{"compound": "orthorhombic NbTaZr2Ge2", "space_group": "Immm", "system": "(001)-plane biaxial strain: +1.5%", "method": "PET-OMat-S (machine-learned potential)", "energy relative to the unstrained cell [meV/atom]": 7.565, "mean in-plane stress, positive in tension [GPa]": 4.055}
{"compound": "TiSi2C3", "space_group": "I-4m2", "method": "DFT (PBEsol)", "elastic constant C13 [GPa]": 139.9, "elastic constant C33 [GPa]": 327.0, "elastic constant C44 [GPa]": 65.87, "Poisson's ratio (Hill average)": 0.321, "longitudinal speed of sound in a polycrystal [km/s]": 9.439, "transverse speed of sound in a polycrystal [km/s]": 4.850}
{"compound": "rhombohedral CuCo3NbTa", "space_group": "R3m", "method": "SevenNet-l3i5 (machine-learned potential)", "formation energy [eV/atom]": -0.1}
{"compound": "orthorhombic SiSe2", "space_group": "Ibam", "system": "under an applied pressure of 4 GPa", "method": "DFT-LDA", "theoretical smallest direct gap [eV]": 1.326}